Computed values

SevenNet-l3i5 (machine-learned potential) run on (010)-oriented HfPdSi surface [Pnma, No. 62], 5.8-Å-thick slab finished: surface energy = 1.87 J/m^2
DFT (PBE) run on (010)-oriented HfSi2Zr surface [P2_1/m, No. 11], 7.6-Å-thick slab finished: surface energy = 1.81 J/m^2
DFT-LDA run on SrZrO2 [R3m], (11-20) surface, 5.5 Å film finished: surface energy = 0.77 J/m^2
PET-OMat-S (machine-learned potential) run on MoPt2-type VPt2 [Immm], (010) surface, 9.6 Å film finished: surface energy = 2.54 J/m^2
DFT (PBE) run on RuNiAl2 [P4/mmm], (110) surface, 6.3 Å film (remark: doubtful: it includes the strain energy of another functional's geometry) finished: surface energy = 1.92 J/m^2
WC run on (10-10)-oriented Al5GaN6 surface [P31m, No. 157], 4.7-Å-thick slab (remark: doubtful: it includes the strain energy of another functional's geometry) finished: surface energy = 2.69 J/m^2
r2SCAN meta-GGA run on (11-20)-oriented H3LiMg surface [R3c, No. 161], 5.0-Å-thick slab (remark: doubtful: it includes the strain energy of another functional's geometry) finished: surface energy = 0.66 J/m^2
DFT (PBE) run on zinc-blende InP [F-43m], (110) surface, 4.2 Å film (remark: doubtful: it includes the strain energy of another functional's geometry) finished: surface energy = 0.47 J/m^2 [experiment: surface energy = 0.86 J/m² ((110) face, fracture surface energy)]
PET-OMat-S (machine-learned potential) run on (100)-oriented NbRu2Ta surface [P2/m, No. 10], 4.5-Å-thick slab finished: surface energy = 2.01 J/m^2
DFT (PBEsol) run on (100)-oriented N3Nb2RuW surface [Imm2, No. 44], 8.4-Å-thick slab finished: surface energy = 1.61 J/m^2
DFT-LDA run on (001)-oriented NbPS surface [Immm, No. 71], 11.9-Å-thick slab (remark: doubtful: it includes the strain energy of another functional's geometry) finished: surface energy = 1.51 J/m^2
PBE+D3(BJ) run on (0001)-oriented hexagonal close-packed metallic silver surface, 21.1-Å-thick slab (remark: doubtful: it includes the strain energy of another functional's geometry) finished: surface energy = 1.38 J/m^2 [experiment: Ag (Fm-3m): mean surface energy = 1.14 J/m² (crystal-vapor)]